First-principles data

Crystal, Case, Functional, Shortest bond from adsorbate Mo to surface Mo [Å], Adsorbate Mo–Cl bond length [Å]
MoCl adsorbed on Mo(110) precovered with 7.1 N per nm², 1.12 nm² cell, rev-vdW-DF2, 2.67, 2.27